Simulation summary

Ag-Pd-Al compound Ag₅PdAl in P1, P = 16 GPa / PBEsol / atomic volume: 14.6 Å³/atom
BeSe2 in C2/m, at 2 GPa / rMS-RPBEl (remark: doubtful) / atomic volume: 18.8 Å³/atom
Ag3AsO3 in R3c, +1.5% biaxial strain in the (0001) plane / MACE-MPA-0+D3(BJ) (machine-learned potential) / atomic volume: 14.1 Å³/atom
Sr-Ag-Al-Ga compound SrAgAl₃Ga₃ in P4mm, -0.5% equibiaxial strain in (100) / vdW-DF2 (remark: doubtful) / electronic DOS in a window of about ±0.2 eV centered on the Fermi energy: 0.246 states/eV per atom
Ta-W-Mn compound Ta₅WMn₄ in P4/mmm / r2SCAN / electronic DOS in a window of about ±0.2 eV centered on the Fermi energy: 0.461 states/eV per atom
In-Al compound InAl₂ in I4/mmm / PBEsol / electronic DOS in a window of about ±0.2 eV centered on the Fermi energy: 0.415 states/eV per atom / mean carrier speed at the Fermi energy: 11.74 10⁵ m/s
Ti10Zn8InGa in I4/mmm / HSE06 / computed E_g: 0.00 eV
C₆H₂B₂F₂Se₄ in P1̄ / mBEEF (remark: doubtful) / orientationally averaged effective hole mass (harmonic average): 1.794 m_e